First-principles data

* Dy3Ni7Ge4 in #58: GGA-PBE volume 15.5 Å³/atom
* Nb4CN3 in #187: r²SCAN+D3(BJ)-ATM volume 11.0 Å³/atom